According to r²SCAN, C on As's site at the As core of the perfect 60° dislocation in GaAs in F-43m (Burgers vector 1/2⟨110⟩, line along ⟨110⟩, glide plane (111), core structure: glide set, with a 5/7 ring and a single period, one defect per 16.0 Å of line) has a distance from C to its nearest atom (in the bulk, charge -1) of 2.04 Å and a Löwdin charge of C (in the bulk, charge -1) of -0.75 e.